Calculations on La3Ag5 (Fdd2) with r2SCAN yield an intraband plasma frequency of 2.06 eV, a root-mean-square Fermi velocity of 2.33 ×10⁵ m/s, a ρ$_0$ × λ of 29.5 ×10⁻¹⁶ Ω m², a smallest intraband plasma frequency of 1.93 eV, a max. plasma freq. of 2.15 eV and a resistivity–mean free path product along the best axis of 27.8 ×10⁻¹⁶ Ω m².

Calculations on Cs2Rb3AuP2 (P63/mmc) with r2SCAN+rVV10 yield an energy separation between the two highest valence bands of 0.06 eV.

With r2SCAN, we obtain for orthorhombic Y-Mg-Ni compound YMg$_5$Ni (Cmcm) a ΔH$_f$ of -0.1 eV atom⁻¹.

Calculations on MnFe5 (Cmmm) with r2SCAN yield a density of states at the Fermi level of 0.76 per eV per atom.